First-principles data

At the optB86b-vdW on r2SCAN geometries level, dissolved Bi in TiSi2 (space group Cmcm) (rich limits set by the pure elements or spontaneous vacancies, ignoring other compounds) (remark: the same calculation in r2SCAN missed its lab check) shows a Q (V_Si mechanism, equilibrium, Ti-rich, from the most stable site) of 0.21 eV and an equilibrium activation energy for diffusion by the Si vacancy mechanism, relative to its most stable site (Si-rich limit) of 1.06 eV. At the optB86b-vdW on r2SCAN geometries level, dissolved K in MoSi2 (space group I4/mmm) (rich limits set by the pure elements or spontaneous vacancies, ignoring other compounds) (remark: the same calculation in r2SCAN missed its lab check; may not be converged with the cell's size; this route is in doubt) shows a Q (V_Si mechanism, equilibrium, Mo-rich, from the most stable site) of 1.86 eV and an equilibrium activation energy for diffusion by the Si vacancy mechanism, relative to its most stable site (Si-rich limit) of 2.55 eV. According to optB86b-vdW on r2SCAN geometries, dissolved Ge in IrSi (space group Pnma) (rich limits set by the pure elements or spontaneous vacancies, ignoring other compounds) (remark: the same calculation in r2SCAN missed its lab check) has a Q (V_Si mechanism, equilibrium, Ir-rich, from the most stable site) of 3.37 eV and an equilibrium activation energy for diffusion by the Si vacancy mechanism, relative to its most stable site (Si-rich limit) of 4.84 eV. According to optB86b-vdW on r2SCAN geometries, aluminum impurity atoms dissolved in ZrSi2 (space group Cmcm, No. 63) (Δμi ≤ 0 and vacancy E_f ≥ 0 as the only bounds on the rich limits, no limits from other compounds) (remark: the same calculation in r2SCAN missed its lab check) has a Q (V_Si mechanism, equilibrium, Zr-rich, from the most stable site) of 1.22 eV and an equilibrium activation energy for diffusion by the Si vacancy mechanism, relative to its most stable site (Si-rich limit) of 2.22 eV. According to optB86b-vdW on r2SCAN geometries, platinum impurity atoms dissolved in RuSi (space group Pm-3m, No. 221) (Δμi ≤ 0 and vacancy E_f ≥ 0 as the only bounds on the rich limits, no limits from other compounds) (remark: the same calculation in r2SCAN missed its lab check; this route is in doubt) has a Q (V_Si mechanism, equilibrium, Ru-rich, from the most stable site) of 3.33 eV and an equilibrium activation energy for diffusion by the Si vacancy mechanism, relative to its most stable site (Si-rich limit) of 5.13 eV. According to optB86b-vdW on r2SCAN geometries, indium impurity atoms dissolved in NbSi2 (space group P6222, No. 180) (Δμi ≤ 0 and vacancy E_f ≥ 0 as the only bounds on the rich limits, no limits from other compounds) (remark: the same calculation in r2SCAN missed its lab check) has a Q (V_Si mechanism, equilibrium, Nb-rich, from the most stable site) of 2.28 eV and an equilibrium activation energy for diffusion by the Si vacancy mechanism, relative to its most stable site (Si-rich limit) of 3.08 eV. According to PBEsol on r2SCAN geometries, beryllium impurity atoms dissolved in NiSi (space group Pnma, No. 62) (Δμi ≤ 0 and vacancy E_f ≥ 0 as the only bounds on the rich limits, no limits from other compounds) (remark: the same calculation in r2SCAN missed its lab check) has a Q (V_Si mechanism, equilibrium, Ni-rich, from the most stable site) of 2.09 eV and an equilibrium activation energy for diffusion by the Si vacancy mechanism, relative to its most stable site (Si-rich limit) of 3.27 eV.